First-principles data

Crystal & System & Theory & Remark & Initial-state Zn 1s core-level shift (CLS) from the mean Zn binding energy in the defect-free film [eV] & Initial-state Zn 1s core-level shift (CLS) from the same atom's binding energy in the pristine structure [eV] \\
\hline
amorphous gallium zinc oxide with an atomic Ga:Zn ratio of 2:1 & Zn atom (bonded to 4 O; 3.44 Å from the defect) at an O vacancy holding one H (charge -1; as H on metal; the missing O was bonded to 3 Ga; nearest metals Ga at 1.5 Å, Ga at 2.0 Å, Zn at 2.7 Å, Ga at 2.8 Å and Zn at 3.4 Å) & r²SCAN & not checked against measurements; a learned potential made the glass; metals trap two of the electrons; without the cell's charged background, about 0.2 eV higher per unit of positive charge; with the core hole its sign may differ & -0.42 & -0.09 \\
amorphous gallium zinc oxide with an atomic Ga:Zn ratio of 1:2 & Zn atom (bonded to 5 O; 3.45 Å from the defect) at an O vacancy (charge +2; the missing O was bonded to 1 Ga and 2 Zn; nearest metals Zn at 1.8 Å, Ga at 1.9 Å, Zn at 2.2 Å, Ga at 3.1 Å and Zn at 3.4 Å) & r²SCAN & not checked against measurements; a learned potential made the glass; includes a lasting rearrangement of the glass; without the cell's charged background, about 0.2 eV higher per unit of positive charge; with the core hole its sign may differ & 0.07 & 0.09 \\
amorphous indium zinc oxide with an atomic In:Zn ratio of 5:1 & Zn atom (bonded to 4 O; 3.55 Å from the defect) at an O vacancy (charge 0; the missing O was bonded to 3 In; nearest metals In at 1.8 Å, In at 1.9 Å, In at 2.2 Å, Zn at 3.4 Å and Zn at 3.5 Å) & r²SCAN & not checked against measurements; a learned potential made the glass; it may ionize in a larger cell; includes a lasting rearrangement of the glass; with the core hole its sign may differ & 0.42 & 0.17 \\
amorphous indium zinc oxide with an atomic In:Zn ratio of 1:3 & Zn atom (with a share of the trapped electrons; neighbours O at 1.91, 2.03 and 2.17 Å; nearest metal Zn at 2.55 Å; 1.9 Å from the defect) at an O vacancy holding one H (charge -1; as H on metal; the missing O was bonded to 1 In and 3 Zn; nearest metals Zn at 1.9 Å, Zn at 2.1 Å, Zn at 2.1 Å, In at 2.2 Å and Zn at 3.1 Å) & r²SCAN & not checked against measurements; a learned potential made the glass; it may ionize in a larger cell; metals trap two of the electrons, and in HSE06 such forms are almost never as stable as charge +1; without the cell's charged background, about 0.2 eV higher per unit of positive charge; with the core hole its sign may differ & 0.82 & 0.69 \\